[rev-vdW-DF2] alpha-cristobalite SiO2 (101) surface carrying 4.9 × 10¹⁴ single silanols/cm², band of the Si-O stretch of OH bonded to Si (2 modes per cell) at the reacting site before the step O-Ru(C5H5)* + H2O → O-Ru(OH)* + CpH (earlier: RuCp2 binds at O-H and loses Cp as CpH), simulation cell of 1.6 nm² (remark: such values missed their lab check in r2SCAN+rVV10): harmonic wavenumber (intensity-weighted mean) = 891 cm-1
[DFT (r2SCAN)] a-InZnO (In:Zn = 1:1), O atom (bonded to 2 In and 2 Zn; 2.90 Å from the defect) at interstitial H (charge +1; as a hydroxyl; nearest metals Zn at 2.5 Å, Zn at 2.5 Å, Zn at 2.5 Å, In at 2.7 Å and In at 2.8 Å) (remark: such values missed their lab check; a learned potential made the glass; includes a lasting rearrangement of the glass): quadrupole coupling C_Q of ¹⁷O = 1.55 MHz, field-gradient asymmetry η = 0.88
[r2SCAN-D4//ωB97X-D3(BJ) (ωB97X-V for some structures)] gas-phase oxidative addition Ru(PhEt) + HF → RuH(PhEt)F, PhEt: ethylbenzene (remark: the same calculation in ωB97M-V missed its lab check on activation energies): activation enthalpy at 298 K (from separated reactants, triplet path) = -8.8 kJ/mol
[r2SCAN+rVV10] CF4 adsorbed on the clean Al(111) surface, undissociated, 0.91 molecules/nm²: work function change on adsorption = -0.06 eV
[rev-vdW-DF2] 3-atom Bi cluster on a free-standing MoS2 monolayer with 1/16 of the top-layer S atoms removed, putative global minimum, unreacted with the surface (remark: the same calculation in r2SCAN+rVV10 missed its lab check): binding energy per atom against free atoms (positive if bound) = 2.32 eV
[harmonic transition-state theory on RPBE//rev-vdW-DF2] BH3* dissociation to BH2* + H* on Cl/Ir(111) with 7.8 Cl atoms/nm², A = 1.03 nm² (remark: the layer rearranges into a higher form than its reference, and a lower one may exist; an adsorbed state may be short-lived; the search may have missed a lower arrangement of the layer; the saddle is mainly another motion than the bond's breaking; further bonds break past the saddle): log10 of the backward rate constant in s⁻¹ (300 °C, per site at unit coverages) = 13.1
[rev-vdW-DF2] the reaction CH3CCH* → CH3CC* + H* on Hf/N-terminated HfN(100) (remark: not checked against measurements): reaction energy (each species adsorbed separately) = 0.03 eV
[r2SCAN molecular dynamics] rearranged form of amorphous HfO2 with F, then modified (added HF: 5.0 per nm²), recoil ejection of H from the surface, kick along the outward normal to the H atom, which has 1 H-F bond to the surface and lies 2.36 Å below the highest atom, 1.19 nm² cell at 0 K (remark: not checked against measurements; a learned potential made the glass): threshold recoil energy = 6.33 eV, ratio of the threshold recoil energy to the frozen-atom removal energy = 1.02